Q: What does r2SCAN with a full core hole give for an O atom (neighbours Ga at 1.82 Å (which has 4 O), Zn at 1.98 Å (5 O), Zn at 2.03 Å (4 O), In at 2.24 Å (6 O); 2.3 Å from the defect) at an O vacancy (charge +2; the missing O was bonded to 2 Ga and 2 Zn; nearest metals Ga at 2.1 Å, Zn at 2.2 Å, Zn at 2.3 Å, Ga at 2.3 Å and In at 3.4 Å) in amorphous InGaZnO4 cooled from the melt at 3 K/ps (1 eV broadening, energy scale calibrated to ZnO's measured peak) (remark: such values missed their lab check; a learned potential made the glass)?
A: The photon energy at which the O K-edge absorption cross section first reaches 0.25 Mb is 532.04 eV, the O K-edge XAS intensity-weighted average energy (IWAE, 528–548 eV) is 539.09 eV, the 1st peak energy in O K-XANES (of 2 peaks) is 534.9 eV and the energy of the 2nd of 2 maxima in the oxygen K-edge X-ray absorption spectrum is 540.8 eV.

Task: estimate the LAK with a full core hole on r2SCAN geometries result for an O atom (neighbours Zn at 1.91 Å (which has 4 O), In at 2.14 Å (5 O), In at 2.21 Å (6 O), Zn at 2.24 Å (5 O)) in non-crystalline In–Ga–Zn oxide with [In]:[Ga]:[Zn] = 2:1:2 (defect-free, quenched sample 2, 1 eV broadening, energy scale calibrated to ZnO's measured peak) (remark: such values missed their lab check; a learned potential made the glass).
Answer: photon energy at which the O K-edge absorption cross section first reaches 0.25 Mb 531.46 eV, O K-edge XAS intensity-weighted average energy (IWAE, 528–548 eV) 538.31 eV, 1st peak energy in O K-XANES (of 3 peaks) 534.0 eV, energy of the 2nd of 3 maxima in the oxygen K-edge X-ray absorption spectrum 536.5 eV and O K-edge photoabsorption peak location (no. 3 of 3) 539.6 eV

Q: What does r2SCAN with half a core hole give for an O atom (neighbours Ga at 2.02 Å (which has 6 O), In at 2.17 Å (6 O), In at 2.19 Å (6 O), In at 2.22 Å (6 O)) in non-crystalline In–Ga–Zn oxide with [In]:[Ga]:[Zn] = 3:1:2 (defect-free, quenched sample 3, 1 eV broadening, energy scale calibrated to ZnO's measured peak) (remark: such values missed their lab check; a learned potential made the glass)?
A: The photon energy at which the O K-edge absorption cross section first reaches 0.25 Mb is 531.75 eV, the O K-edge XAS intensity-weighted average energy (IWAE, 528–548 eV) is 538.50 eV, the 1st peak energy in O K-XANES (of 2 peaks) is 533.5 eV and the energy of the 2nd of 2 maxima in the oxygen K-edge X-ray absorption spectrum is 538.4 eV.